Simulation summary

HSE06 on r²SCAN geometries run on amorphous InGaZnO4 (cooled at 270 K/ps), O atom (bonded to 2 Ga and 1 Zn; 2.05 Å from the defect) at interstitial H (charge +1; as a hydroxyl; nearest metals Zn at 2.6 Å, In at 2.6 Å, In at 2.7 Å, Zn at 2.9 Å and Ga at 3.2 Å) (remark: such values missed their lab check; a learned potential made the glass; includes a lasting rearrangement of the glass; the sign means little, as η is near 1) finished: quadrupole coupling C_Q of ¹⁷O = 4.37 MHz